First-principles data

compound	symmetry	case	functional	remark	result
titanium tin carbide MAX phase	-	J ⟂ [11-20] within the (0001) surface plane, single crystal, Fuchs-Sondheimer-type diffuse surfaces with p = 0	r2SCAN + a Boltzmann size-effect model	not checked against measurements; its bulk resistivity comes from a calculation that missed its lab check	thin-film resistivity at 295 K (5 nm thick) 15.3 μΩ cm; thin-film resistivity at 295 K (10 nm thick) 13.2 μΩ cm; thin-film resistivity at 295 K (20 nm thick) 12.0 μΩ cm
tetragonal LuNi2Ge2	I4/mmm, no. 139	J ⟂ [100] within the (001) surface plane, single crystal, Fuchs-Sondheimer-type diffuse surfaces with p = 0	r2SCAN + a Boltzmann size-effect model	not checked against measurements; its bulk resistivity comes from a calculation that missed its lab check	thin-film resistivity at 295 K (5 nm thick) 44.9 μΩ cm; thin-film resistivity at 295 K (10 nm thick) 38.1 μΩ cm; thin-film resistivity at 295 K (20 nm thick) 34.2 μΩ cm
beta-LiPb	Pm-3m, no. 221	(110) surface orientation, [001] transport direction, no grain boundaries, purely diffuse surface scattering	PBEsol + a Boltzmann size-effect model	not checked against measurements; its bulk resistivity comes from a calculation that missed its lab check; the phonons aren't converged; the lattice has imaginary phonons at 295 K in one or more functionals	thin-film resistivity at 295 K (5 nm thick) 16.5 μΩ cm; thin-film resistivity at 295 K (10 nm thick) 14.6 μΩ cm; thin-film resistivity at 295 K (20 nm thick) 13.6 μΩ cm
L10 PdCd	-	orientation-averaged, single crystal, diffuse surface scattering (p = 0)	r2SCAN + a Boltzmann size-effect model	not checked against measurements; its bulk resistivity comes from a calculation that missed its lab check	thin-film resistivity at 295 K (5 nm thick) 14.7 μΩ cm; thin-film resistivity at 295 K (10 nm thick) 9.58 μΩ cm; thin-film resistivity at 295 K (20 nm thick) 6.71 μΩ cm; thin-film resistivity at 295 K (50 nm thick) 4.81 μΩ cm
half-Heusler MgPdSb	-	(001) surface orientation, [110] transport direction, no grain boundaries, purely diffuse surface scattering	r2SCAN + a Boltzmann size-effect model	not checked against measurements; its bulk resistivity comes from a calculation that missed its lab check	thin-film resistivity at 295 K (5 nm thick) 21.1 μΩ cm; thin-film resistivity at 295 K (10 nm thick) 16.0 μΩ cm; thin-film resistivity at 295 K (20 nm thick) 13.1 μΩ cm
TaPd2	Immm	(110) top surface, current in that plane and perpendicular to [1-10], single crystal with fully diffuse surfaces	r2SCAN + a Boltzmann size-effect model	not checked against measurements; its bulk resistivity comes from a calculation that missed its lab check	thin-film resistivity at 295 K (5 nm thick) 52.9 μΩ cm; thin-film resistivity at 295 K (10 nm thick) 41.9 μΩ cm; thin-film resistivity at 295 K (20 nm thick) 35.9 μΩ cm
Ti2PbC MAX phase	-	orientation-averaged, single crystal, diffuse surface scattering (p = 0)	PBEsol + a Boltzmann size-effect model	not checked against measurements; its bulk resistivity comes from a calculation that missed its lab check	thin-film resistivity at 295 K (5 nm thick) 42.9 μΩ cm; thin-film resistivity at 295 K (10 nm thick) 33.7 μΩ cm; thin-film resistivity at 295 K (20 nm thick) 28.9 μΩ cm; thin-film resistivity at 295 K (50 nm thick) 26.2 μΩ cm
V2GaC	P63/mmc	averaged over orientations, single crystal with fully diffuse surfaces	PBEsol + a Boltzmann size-effect model	not checked against measurements; its bulk resistivity comes from a calculation that missed its lab check	thin-film resistivity at 295 K (5 nm thick) 33.1 μΩ cm; thin-film resistivity at 295 K (10 nm thick) 26.7 μΩ cm; thin-film resistivity at 295 K (20 nm thick) 23.4 μΩ cm; thin-film resistivity at 295 K (50 nm thick) 21.5 μΩ cm